compound; symmetry; theory; remark; highest Γ-point phonon frequency [cm^-1]
BeZnSn2As4; I-4, no. 82; PET-MAD-S 1.6 (machine-learned potential); without LO-TO splitting; 498
Li7Pt2; P-31m, no. 162; DFT (LDA); without LO-TO splitting; 470